{"formula": "low-density amorphous InGaZnO4 (5.53 g/cm³)", "case": "O atom (bonded to 2 Ga and 2 Zn; to 2 Ga and 1 Zn without the defect; 3.15 Å from the defect) at interstitial H (charge +1; as a hydroxyl; nearest metals Zn at 2.5 Å, Ga at 2.5 Å, Zn at 2.5 Å, Ga at 2.7 Å and Zn at 3.0 Å)", "xc": "HSE06 on r2SCAN geometries", "remark": "such values missed their lab check; a learned potential made the glass; the sign means little, as η is near 1", "nuclear quadrupole coupling constant C_Q of ¹⁷O [MHz]": 4.25}